First-principles data

Sc2GeTe (P63/mmc) / HISS / theoretical energy band gap 0.00 eV
SrNiIn3 (Fmm2) / vdW-DF3-opt1 / theoretical energy band gap 0.00 eV